DFT results

RPBE on rescaled r2SCAN geometries predicts that cleavage fracture on a (0001) plane decorated with Ir_Ru substitutional defects in hexagonal ruthenium metal in P63/mmc (3.95 Ir per nm² or 1 per 4 primitive cells of the plane, neutral cell, cut between atomic planes 2.13 Å apart) (remark: not checked against measurements) has a change in the work of rigid separation from the pure host value, per iridium atom of -0.26 eV, a peak cohesive stress in unrelaxed cleavage, approximated by the stress at r2SCAN's peak-stress opening of 34.6 GPa and a peak traction change Δσ_max/σ_max,0 relative to the pure crystal (estimated at the r²SCAN peak opening) of -0.8 %.